Relaxed structures from a DFT study of N on O's site next to N on O's site in LaAlO3 (R-3c)

They can include metastable forms, forms that only their symmetry keeps from distorting, and reference structures, such as a clean host or a free molecule. Many lattices were held, and may come from another functional. Learned potentials proposed many of the starting structures, and made any amorphous part.

A supercell with the defect (16 Al, 16 La, 2 N and 46 O atoms, charge +1, net moment 1 μB), relaxed in r2SCAN:
80
Lattice="0 -6.1994 8.7408 -5.3688 3.0997 8.7408 -5.3688 -3.0997 -8.7408" pbc="T T T"
La -5.353 -3.069 -5.43
O -5.336 -4.648 -3.325
O -4.142 -2.244 -3.347
O -6.819 -2.429 -3.238
Al -5.388 -3.135 -2.206
O -3.951 -3.857 -1.184
La -2.807 -1.613 -1.18
La -5.343 -6.193 -1.061
O -6.619 -3.997 -1.064
La -8.011 -1.593 -1.136
O -5.426 -1.599 -1.079
Al -2.676 -4.617 0.006
Al -5.396 -0.004 -0.002
N -1.568 -0.098 0.198
O -5.131 -7.679 1.048
O -8.01 -3.081 1.05
O -2.575 -2.94 1.002
O -6.879 -0.653 0.999
O -6.794 -5.485 1.15
O -4.099 -5.217 1.097
La -5.418 -3.11 1.087
O -4.215 -0.875 1.222
O -9.575 -0.893 1.255
Al -5.348 -6.19 2.185
Al -8.062 -1.553 2.187
Al -2.822 -1.608 2.252
O -1.223 -2.194 3.11
O -3.914 -6.876 3.235
O -6.59 -2.246 3.174
O -2.66 -0.006 3.152
O -6.604 -7.087 3.297
O -5.452 -4.675 3.324
La -2.688 -4.686 3.322
La -8.045 -4.644 3.295
O -8.088 -0.015 3.306
La -5.413 0.004 3.288
O -9.255 -2.46 3.364
O -3.919 -2.473 3.378
Al -2.672 1.534 4.338
Al -2.683 -7.746 4.371
Al -10.726 -3.108 4.38
Al -5.386 -3.108 4.376
O -4.104 0.799 5.328
O -7.987 -6.203 5.426
O -6.839 -3.758 5.403
O -5.347 -1.547 5.437
La -5.386 -6.187 5.457
O -2.64 -6.182 5.452
O -4.151 -3.954 5.55
O -1.428 -3.808 5.477
La -8.05 -1.562 5.458
La -2.692 -1.579 5.5
O -6.8 0.719 5.535
O -9.506 -3.969 5.577
Al -5.351 -0.008 6.546
Al -8.029 -4.652 6.557
Al -2.748 -4.672 6.593
O -6.579 -5.34 7.543
O -3.913 -0.752 7.546
La -5.39 -3.098 7.63
O -5.231 1.521 7.63
O -9.165 -5.55 7.708
O -3.996 -5.532 7.698
O -8.089 -3.112 7.704
O -2.757 -3.121 7.674
O -6.606 -0.858 7.698
N -1.33 -5.507 7.798
Al -10.475 -6.191 8.72
Al -2.684 -1.553 8.733
La -8 -4.601 9.849
O -5.357 -4.61 9.827
O -4.133 -2.212 9.801
La -5.353 -0.036 9.811
La -2.829 -4.529 9.87
O -6.815 -2.335 9.934
Al -5.394 -3.067 10.953
O -3.956 -3.781 11.982
O -6.619 -3.957 12.081
O -5.44 -1.551 12.065
La -5.343 -3.134 14.207

A supercell with the defect (16 Al, 16 La, 2 N and 46 O atoms, charge +1, net moment 1 μB), relaxed in HSE06:
80
Lattice="0 -6.1994 8.7408 -5.3688 3.0997 8.7408 -5.3688 -3.0997 -8.7408" pbc="T T T"
La -5.355 -3.075 -5.418
O -5.323 -4.626 -3.357
O -4.167 -2.202 -3.346
O -6.844 -2.434 -3.214
Al -5.388 -3.136 -2.206
O -3.924 -3.859 -1.217
La -2.815 -1.603 -1.181
La -5.339 -6.195 -1.056
O -6.596 -4.035 -1.064
La -8.011 -1.6 -1.138
O -5.436 -1.62 -1.051
Al -2.677 -4.614 0.007
Al -5.4 -0.003 -0.004
N -1.561 -0.07 0.174
O -5.113 -7.651 1.011
O -8.006 -3.058 1.016
O -2.566 -2.913 0.968
O -6.897 -0.619 1.001
O -4.122 -5.174 1.097
La -5.424 -3.105 1.083
O -6.819 -5.483 1.179
O -4.232 -0.87 1.244
O -9.597 -0.884 1.29
Al -5.347 -6.191 2.183
Al -8.064 -1.554 2.187
Al -2.823 -1.616 2.253
O -6.57 -2.254 3.143
O -1.204 -2.196 3.082
O -3.887 -6.881 3.202
O -2.669 -0.024 3.17
O -6.58 -7.126 3.295
La -2.686 -4.694 3.329
La -8.043 -4.649 3.297
O -8.092 -0.04 3.341
La -5.415 0 3.29
O -5.463 -4.699 3.357
O -9.234 -2.5 3.365
O -3.898 -2.513 3.374
Al -2.673 1.534 4.334
Al -2.683 -7.747 4.372
Al -10.725 -3.111 4.383
Al -5.387 -3.109 4.374
O -4.13 0.841 5.323
O -7.976 -6.183 5.396
O -2.632 -6.161 5.423
O -6.863 -3.719 5.405
O -5.339 -1.525 5.403
La -5.389 -6.182 5.454
O -1.452 -3.766 5.477
La -8.051 -1.557 5.456
La -2.692 -1.582 5.499
O -9.532 -3.971 5.612
O -4.176 -3.949 5.577
O -6.824 0.723 5.568
Al -5.35 -0.008 6.546
Al -8.031 -4.652 6.56
Al -2.75 -4.67 6.593
O -6.558 -5.341 7.514
O -3.887 -0.757 7.51
La -5.39 -3.1 7.629
O -9.141 -5.592 7.709
O -3.983 -5.567 7.693
O -8.099 -3.134 7.738
O -2.775 -3.138 7.7
O -6.581 -0.899 7.7
O -5.227 1.496 7.661
N -1.32 -5.507 7.775
Al -10.468 -6.193 8.724
Al -2.687 -1.553 8.732
La -7.999 -4.597 9.849
O -5.349 -4.588 9.797
O -4.152 -2.182 9.8
La -5.358 -0.029 9.808
La -2.837 -4.524 9.863
O -6.84 -2.327 9.969
Al -5.394 -3.064 10.954
O -3.933 -3.778 11.954
O -6.595 -3.995 12.083
O -5.45 -1.574 12.1
La -5.342 -3.138 14.207

A supercell with the defect (16 Al, 16 La, 2 N and 46 O atoms, charge +1, net moment 1 μB), relaxed in PBEsol:
80
Lattice="0 -6.1994 8.7408 -5.3688 3.0997 8.7408 -5.3688 -3.0997 -8.7408" pbc="T T T"
La -5.352 -3.074 -5.413
O -5.305 -4.602 -3.389
O -4.165 -2.177 -3.327
O -6.84 -2.414 -3.207
Al -5.388 -3.134 -2.204
O -3.93 -3.874 -1.22
La -2.808 -1.605 -1.181
La -5.34 -6.196 -1.062
O -6.603 -4.061 -1.091
La -8.011 -1.601 -1.139
O -5.45 -1.641 -1.021
Al -2.677 -4.615 0.007
Al -5.399 -0.004 -0.003
N -1.582 -0.076 0.197
O -2.553 -2.904 0.942
O -5.109 -7.633 0.975
O -7.995 -3.031 0.978
O -6.892 -0.592 1.026
O -4.115 -5.156 1.123
La -5.421 -3.102 1.081
O -6.812 -5.461 1.186
O -9.593 -0.865 1.305
O -4.23 -0.856 1.252
Al -5.348 -6.19 2.181
Al -8.062 -1.555 2.187
Al -2.815 -1.614 2.241
O -6.571 -2.274 3.133
O -1.204 -2.21 3.078
O -3.893 -6.902 3.193
O -2.682 -0.042 3.208
O -6.588 -7.149 3.266
La -8.04 -4.652 3.298
La -2.687 -4.696 3.324
O -9.239 -2.53 3.337
O -3.9 -2.542 3.347
La -5.411 -0.001 3.292
O -5.474 -4.723 3.388
O -8.102 -0.068 3.378
Al -2.672 1.538 4.335
Al -10.727 -3.11 4.38
Al -5.385 -3.108 4.372
Al -8.05 1.55 4.372
O -7.956 -6.155 5.363
O -2.609 -6.14 5.395
O -6.854 -3.69 5.429
O -5.32 -1.498 5.365
O -4.125 0.875 5.356
La -5.388 -6.18 5.457
O -1.443 -3.738 5.51
La -8.052 -1.555 5.456
La -2.694 -1.576 5.488
O -9.526 -3.952 5.614
O -4.168 -3.93 5.583
O -6.818 0.74 5.574
Al -5.352 -0.007 6.546
Al -2.748 -4.67 6.594
Al -8.03 -4.649 6.557
O -6.562 -5.355 7.509
O -3.894 -0.775 7.502
La -5.388 -3.102 7.631
O -9.15 -5.62 7.676
O -3.988 -5.597 7.664
O -2.791 -3.16 7.733
O -6.587 -0.926 7.673
O -5.249 1.476 7.703
N -1.334 -5.525 7.781
O -8.114 -3.154 7.766
Al -10.474 -6.194 8.728
Al -2.686 -1.551 8.731
La -7.998 -4.595 9.845
O -5.334 -4.565 9.764
O -4.143 -2.154 9.83
La -5.354 -0.021 9.804
La -2.834 -4.519 9.87
O -6.833 -2.314 9.971
Al -5.395 -3.064 10.954
O -3.942 -3.792 11.954
O -6.602 -4.025 12.054
O -5.473 -1.599 12.136
La -5.344 -3.131 14.208

A supercell with the defect (16 Al, 16 La, 2 N and 46 O atoms, charge +1, net moment 1 μB), relaxed in RPBE:
80
Lattice="0 -6.1994 8.7408 -5.3688 3.0997 8.7408 -5.3688 -3.0997 -8.7408" pbc="T T T"
La -5.356 -3.071 -5.427
O -5.311 -4.609 -3.382
O -4.159 -2.187 -3.329
O -6.835 -2.415 -3.215
Al -5.388 -3.134 -2.207
O -3.936 -3.873 -1.213
La -2.801 -1.609 -1.182
La -5.344 -6.199 -1.061
O -6.607 -4.054 -1.091
La -8.013 -1.598 -1.139
O -5.451 -1.635 -1.03
Al -2.677 -4.617 0.005
Al -5.4 -0.004 -0.003
N -1.579 -0.103 0.236
O -2.555 -2.911 0.949
O -5.116 -7.644 0.998
O -7.994 -3.039 0.989
O -6.891 -0.6 1.022
O -4.11 -5.166 1.12
La -5.417 -3.103 1.081
O -6.805 -5.466 1.176
O -4.227 -0.857 1.242
O -9.589 -0.871 1.29
Al -5.347 -6.187 2.183
Al -8.061 -1.554 2.186
Al -2.812 -1.606 2.233
O -6.575 -2.266 3.141
O -1.207 -2.204 3.081
O -3.898 -6.89 3.208
O -2.677 -0.033 3.194
O -6.593 -7.134 3.269
La -2.686 -4.688 3.324
La -8.041 -4.649 3.296
O -9.243 -2.518 3.336
O -3.9 -2.526 3.345
La -5.409 0.001 3.289
O -5.472 -4.71 3.375
O -8.106 -0.055 3.361
Al -10.725 -3.108 4.379
Al -5.382 -3.106 4.371
Al -8.049 1.551 4.372
O -7.961 -6.162 5.374
O -2.6 -6.15 5.414
O -6.847 -3.7 5.428
O -5.318 -1.507 5.375
O -4.119 0.862 5.354
La -5.387 -6.182 5.457
O -1.433 -3.753 5.514
La -8.053 -1.556 5.454
La -2.691 -1.576 5.485
O -9.519 -3.951 5.603
O -4.157 -3.935 5.572
O -6.813 0.732 5.563
Al -5.351 -0.01 6.544
Al -2.746 -4.674 6.601
Al -8.031 -4.648 6.556
O -6.573 -5.355 7.519
O -3.899 -0.774 7.511
La -5.388 -3.102 7.631
O -9.167 -5.606 7.673
O -3.995 -5.588 7.666
O -2.782 -3.157 7.726
O -6.594 -0.918 7.671
O -5.259 1.48 7.689
N -1.341 -5.531 7.808
O -8.113 -3.149 7.756
Al -10.48 -6.195 8.727
Al -2.685 -1.552 8.731
La -8 -4.597 9.848
O -5.338 -4.572 9.774
O -4.139 -2.161 9.828
La -5.356 -0.02 9.803
La -2.829 -4.522 9.873
O -6.828 -2.316 9.962
Al -5.395 -3.063 10.953
O -3.948 -3.789 11.962
O -6.606 -4.013 12.057
O -5.471 -1.589 12.124
Al -2.672 -4.66 13.077
La -5.344 -3.13 14.211
